{"formula": "diamond cubic Si", "sg": "#227", "case": "Ti_i, charge +1, spin 3/2, about Td symmetry, nucleus: Si with 4 Si at 2.36 Å, 6.1 Å from the atom with the most spin, mean of 24 alike", "xc": "HSE06", "remark": "the isotropic part lacks core polarization", "²⁹Si principal hyperfine coupling constant (smallest in magnitude) [MHz]": -1.44, "median-magnitude eigenvalue of A(²⁹Si) [MHz]": -1.57, "silicon-29 hyperfine interaction along the principal axis of strongest coupling [MHz]": -2.07}